Simulation summary

crystal; symmetry; functional; result
MgBeSe2; Pna21; r2SCANh; formation energy -1.2 eV atom⁻¹
CuGaSi2; C2/m; r²SCAN; formation energy 0.0 eV atom⁻¹
SrNb; Pbcm; r²SCAN; cell volume per atom 36 Å³ per atom
YAu4P2F; Pm; r2SCAN+rVV10; net spin moment 0.0 μ_B/atom